{"compound": "aqueous [Ge(C4H3O5)(OH)3]²⁻ ion", "system": "trigonal bipyramidal, singlet, ligand bound by 1 alcohol O and 1 carboxyl O; ligand, in any protonation state: L-malate", "method": "B3LYP-D4/C-PCM with no outer waters", "Ge–O bond length to the ligand's alcohol group [Å]": 1.825, "Ge-O(carboxy) bond length [Å]": 2.058, "shortest Ge–O(hydroxo) bond distance [Å]": 1.800, "longest Ge–OH bond length [Å]": 1.836}